GaIrFeTi (F-43m) by PBEsol (remark: without LO-TO splitting) => ω_max(Γ) 260 cm-1
ordered In0.4Al0.6P0.6As0.4 (Imm2) by PBEsol (remark: without LO-TO splitting) => ω_max(Γ) 425 cm-1
Ir5Fe4V4 (I4/m) by SevenNet-l3i5 (machine-learned potential) (remark: without LO-TO splitting) => ω_max(Γ) 285 cm-1
Ni5Fe4Mn (P4/m) by PBEsol (remark: without LO-TO splitting) => ω_max(Γ) 305 cm-1
Zn3Ni4Mn2 (C2/m) by MACE-MPA-0 (machine-learned potential) (remark: without LO-TO splitting) => ω_max(Γ) 239 cm-1
K5H4F (Immm) by PET-MAD-S 1.6 (machine-learned potential) (remark: without LO-TO splitting) => ω_max(Γ) 768 cm-1
MgBiS2Br (C2/m) by PBEsol (remark: without LO-TO splitting) => ω_max(Γ) 342 cm-1
AlCd2AgO4 (I-42m) by PBEsol (remark: without LO-TO splitting) => ω_max(Γ) 691 cm-1
Sn4Au2PdCo (C2/m) by PBEsol (remark: without LO-TO splitting) => ω_max(Γ) 230 cm-1
ReWSSe3 (Pmn21) by rVV10 (remark: without LO-TO splitting) => ω_max(Γ) 353 cm-1
PdCs2H2 (Pnnm) by PET-OMat-S+D3(BJ) (machine-learned potential) (remark: without LO-TO splitting) => ω_max(Γ) 1709 cm-1
Ga5NAs4 (Imm2) by PBEsol (remark: without LO-TO splitting) => ω_max(Γ) 561 cm-1